{"compound": "monoclinic HfO₂", "system": "Ru interstitial defect, charge +3, spin 1/2, about Ci symmetry, nucleus: O with 1 Ru at 1.98 Å and 3 Hf at 2.19 to 2.22 Å, 1.98 Å from the atom with the most spin, mean of 2 alike", "method": "DD-PBE0 on HSE06 geometries", "¹⁷O isotropic hyperfine coupling constant [MHz]": -4.83, "anisotropic part b of the ¹⁷O hyperfine interaction (A∥ = a_iso + 2b) [MHz]": -11.3, "oxygen-17 quadrupole coupling constant (QCC) [MHz]": -3.80, "spin density integrated over the atom's Voronoi cell [electrons]": 0.065}
{"compound": "quartz (SiO₂)", "space_group": "No. 154", "system": "defect pair of F substituting for O and P substituting for Si, charge +1, spin 1/2, about C1 symmetry, nucleus: O with 2 Si at 1.62 Å, 2.77 Å from the atom with the most spin", "method": "HSE06", "remark": "this charge is never the stable one", "¹⁷O isotropic hyperfine coupling constant [MHz]": -60.2, "anisotropic part b of the ¹⁷O hyperfine interaction (A∥ = a_iso + 2b) [MHz]": -10.7, "oxygen-17 quadrupole coupling constant (QCC) [MHz]": -5.19, "nuclear quadrupole coupling asymmetry η": 0.41, "spin density integrated over the atom's Voronoi cell [electrons]": 0.081, "s-projected spin magnetization within the atom's PAW sphere [electrons]": 0.007}